Computed values

When a (10-11)-oriented film of VB2 (about 8 Å thick, with Hf for the outermost V) is calculated with DFT (r2SCAN), the calculated Eg is 0.00 eV. We ran r2SCAN+SOC on a neutral Ag vacancy (site 2 of 4) in Ag9Al2Sn [P4/mmm] (24-atom cell, from the pure elements) (remark: doubtful: it includes the strain energy of another functional's geometry) and found that its formation energy is 0.81 eV. We ran DFT (r2SCAN) on neutral B on the Mn site in Mg2MnIr5B2 [P4/mbm] (40-atom cell) (remark: not the ground state) and found that its N(E) within ~0.4 eV of EF is 0.329 states/eV per atom, its spin polarization P close to the Fermi level is 20.56 %, its total magnetic moment per cell is 9.912 μB and its maximum local spin moment is 3.581 μB. We ran DFT (PBEsol) on a neutral Pd vacancy in V2Pd2C [R-3m] (35-atom cell, from the pure elements) and found that its formation energy is 2.32 eV. We ran AM05 on Ta substituting for Hf in CaY2HfAs4 [P2/m] (1 in 4) and found that its N(E) within ~0.4 eV of EF is 0.199 states/eV per atom. We ran DFT (LDA) on a (001)-oriented ordered SnS0.2Se0.8 surface [I4/mmm] (14.8 Å film) and found that its ionization energy is 4.17 eV. When a (001)-oriented rock-salt ThC surface (13.2 Å film) is calculated with rev-vdW-DF2, the N(E) within ~0.2 eV of EF is 0.405 states/eV per atom. When a (001)-oriented RhNi3 surface [Pmmn] (8.8 Å film) is calculated with DFT (r2SCAN), the N(E) within ~0.2 eV of EF is 1.176 states/eV per atom, the spin polarization P close to the Fermi level is -69.82 % and the maximum local spin moment is 1.068 μB.